DFT results

| formula | space group | case | theory | change in volume [%] |
|---|---|---|---|---|
| hexagonal ReSTe | P-6m2, hexagonal | at 8 GPa | PBE+D3(BJ) | -10.67 |